{"compound": "Ni₂Si", "space_group": "Pnma", "system": "native nickel interstitial", "method": "RPBE", "remark": "not checked against measurements", "effective formation energy (stoichiometric crystal at 300 °C) [eV]": 3.00}
{"compound": "Al surface vacancy on Al/Li-terminated L1_2-Al₃Li(110)", "system": "most stable of the surface-atom displacements tried in the original surface cell", "method": "PBEsol", "remark": "not checked against measurements; this form of the face wouldn't be stable in equilibrium", "effective formation energy (against the bulk, stoichiometric crystal at 300 °C) [eV]": 0.09}
{"compound": "RhSi", "space_group": "Pnma", "system": "interstitial Rh", "method": "PBEsol", "remark": "not checked against measurements", "effective formation energy (stoichiometric crystal at 300 °C) [eV]": 3.10}
{"compound": "vacant Hf site on the Hf-terminated (110) facet of Hf₂Si (structure type CuAl₂)", "system": "most stable of the surface-atom displacements tried in the original surface cell", "method": "RPBE", "remark": "not checked against measurements; uses lower magnetic states in which it wasn't relaxed; this form of the face wouldn't be stable in equilibrium", "effective formation energy (against the bulk, stoichiometric crystal at 300 °C) [eV]": 0.53}
{"compound": "Al₂Y", "space_group": "Fd3̄m", "system": "native yttrium interstitial", "method": "RPBE", "remark": "not checked against measurements; its lowest form is Y on Al's site plus Al interstitial", "effective formation energy (stoichiometric crystal at 300 °C) [eV]": 4.54, "binding energy (positive if they attract) (Y on Al's site and Al interstitial) [eV]": 0.78}
{"compound": "vacancy left by removing one Al atom from the Al/Zr-terminated (111) surface of CrB-type ZrAl", "system": "without reconstruction, thermodynamically most stable termination", "method": "PBEsol", "remark": "not checked against measurements", "effective formation energy (against the bulk, stoichiometric crystal at 300 °C) [eV]": 0.80}
{"compound": "the Al vacancy on Al-terminated fluorite AuAl2(111)", "system": "ideal cut, lowest-energy termination", "method": "PBEsol", "remark": "not checked against measurements; this ideal face wouldn't be stable in equilibrium", "effective formation energy (against the bulk, stoichiometric crystal at 300 °C) [eV]": 0.43}
{"compound": "VSi₂", "space_group": "P6₂22", "system": "native vanadium interstitial", "method": "RPBE", "remark": "not checked against measurements", "effective formation energy (stoichiometric crystal at 300 °C) [eV]": 5.33}
{"compound": "Ru adatom on the Ru/Si-terminated (110) surface of CsCl-type RuSi", "system": "ideal bulk-truncated surface", "method": "PBEsol", "remark": "not checked against measurements; its lowest form is Ru on Si's site plus Si adatom; uses lower magnetic states in which it wasn't relaxed", "effective formation energy (against the bulk, stoichiometric crystal at 300 °C) [eV]": 2.97}
{"compound": "Os₂Al₃", "space_group": "I4/mmm", "system": "native aluminum interstitial", "method": "PBEsol", "remark": "not checked against measurements; uses lower magnetic states in which it wasn't relaxed", "effective formation energy (stoichiometric crystal at 300 °C) [eV]": 5.13}
{"compound": "Al₂Lu", "space_group": "Fd3̄m", "system": "native aluminum interstitial", "method": "PBEsol", "remark": "not checked against measurements", "effective formation energy (stoichiometric crystal at 300 °C) [eV]": 3.83}
{"compound": "the Si vacancy on Ni/Si-terminated L12 Ni3Si(110)", "system": "ideal cut, lowest-energy termination", "method": "PBEsol", "remark": "not checked against measurements", "effective formation energy (against the bulk, stoichiometric crystal at 300 °C) [eV]": 1.00}
{"compound": "the Al adatom on Ca-terminated C15 Al2Ca(111)", "system": "top atoms shifted to the lowest form found in the cut's own cell", "method": "r²SCAN", "remark": "not checked against measurements; uses lower magnetic states in which it wasn't relaxed; this form of the face wouldn't be stable in equilibrium", "effective formation energy (against the bulk, stoichiometric crystal at 300 °C) [eV]": 0.90}
{"compound": "the Ti vacancy on Si-terminated C54 TiSi2(111)", "system": "ideal cut, with a the shortest axis and c the longest", "method": "RPBE", "remark": "not checked against measurements; another, rearranged cut of this plane is lower", "effective formation energy (against the bulk, stoichiometric crystal at 300 °C) [eV]": 0.95}
{"compound": "Al adatom on Al/Pt-terminated fluorite PtAl2(110)", "system": "ideal bulk-truncated surface", "method": "PBEsol", "remark": "not checked against measurements; this ideal face wouldn't be stable in equilibrium", "effective formation energy (against the bulk, stoichiometric crystal at 300 °C) [eV]": -0.55}
{"compound": "Au atom adsorbed on Al-terminated AuAl(001) (P21/m phase)", "system": "ideal bulk cut, most stable termination, unit cell with β = 92°", "method": "PBEsol", "remark": "not checked against measurements; its lowest form is Al vacancy plus Al adatom plus Au adatom; this ideal face wouldn't be stable in equilibrium", "effective formation energy (against the bulk, stoichiometric crystal at 300 °C) [eV]": 0.32}
{"compound": "Al atom adsorbed on Al/Cu-terminated CuAl(100) (C2/m phase)", "system": "ideal bulk cut, most stable termination, unit cell with β = 125°", "method": "RPBE", "remark": "not checked against measurements; this ideal face wouldn't be stable in equilibrium", "effective formation energy (against the bulk, stoichiometric crystal at 300 °C) [eV]": 0.38}
{"compound": "Mo adatom on Mo/Si-terminated A15 Mo3Si(211)", "system": "without reconstruction, thermodynamically most stable termination", "method": "r²SCAN", "remark": "not checked against measurements; this ideal face wouldn't be stable in equilibrium", "effective formation energy (against the bulk, stoichiometric crystal at 300 °C) [eV]": 0.87}
{"compound": "Al adatom on Al-terminated D019 Al3Y(10-11)", "system": "without reconstruction, thermodynamically most stable termination", "method": "PBEsol", "remark": "not checked against measurements; this ideal face wouldn't be stable in equilibrium", "effective formation energy (against the bulk, stoichiometric crystal at 300 °C) [eV]": 0.17}
{"compound": "Al surface vacancy on Al/Sc-terminated L1_2-Al₃Sc(100)", "system": "without reconstruction, thermodynamically most stable termination", "method": "r²SCAN", "remark": "not checked against measurements; uses lower magnetic states in which it wasn't relaxed", "effective formation energy (against the bulk, stoichiometric crystal at 300 °C) [eV]": 1.12}
{"compound": "RuAl", "space_group": "Pm3̄m", "system": "native aluminum interstitial", "method": "PBEsol", "remark": "not checked against measurements; its lowest form is Al on Ru's site plus Ru interstitial; uses lower magnetic states in which it wasn't relaxed", "effective formation energy (stoichiometric crystal at 300 °C) [eV]": 5.56, "binding energy (positive if they attract) (Al on Ru's site and Ru interstitial) [eV]": 1.08}
{"compound": "HfAl", "space_group": "Cmcm", "system": "native hafnium interstitial", "method": "PBEsol", "remark": "not checked against measurements; its lowest form is Hf on Al's site plus Al interstitial", "effective formation energy (stoichiometric crystal at 300 °C) [eV]": 3.78, "binding energy (positive if they attract) (Hf on Al's site and Al interstitial) [eV]": 0.49}
{"compound": "vacant Si site on the Si-terminated (110) facet of ScSi (structure type CrB)", "system": "without reconstruction, thermodynamically most stable termination", "method": "RPBE", "remark": "not checked against measurements; uses lower magnetic states in which it wasn't relaxed; this ideal face wouldn't be stable in equilibrium", "effective formation energy (against the bulk, stoichiometric crystal at 300 °C) [eV]": 0.29}